{"compound": "monoclinic Nb5 Ta1", "space_group": "C2/m", "method": "DFT-PBEsol", "near-Fermi-level density of states (DOS, window half-width ≈ 0.2 eV) [states/eV per atom]": 1.447}
{"compound": "hexagonal Cu4 Ge2 Zr3", "space_group": "P6̄2m", "method": "DFT (LDA)", "near-Fermi-level density of states (DOS, window half-width ≈ 0.2 eV) [states/eV per atom]": 0.360}
{"compound": "orthorhombic Mg1 Ta1 Ti2", "space_group": "Cmmm", "method": "optB88-vdW", "near-Fermi-level density of states (DOS, window half-width ≈ 0.2 eV) [states/eV per atom]": 1.139, "average band velocity magnitude at EF [10⁵ m/s]": 2.507}
{"compound": "Mo2Rh", "space_group": "Cmme", "method": "DFT-PBEsol", "near-Fermi-level density of states (DOS, window half-width ≈ 0.2 eV) [states/eV per atom]": 0.795, "Drude ħω_p (rms average over x, y and z) [eV]": 6.207, "directionally averaged resistivity–mean free path product [10⁻¹⁶ Ω m²]": 7.703}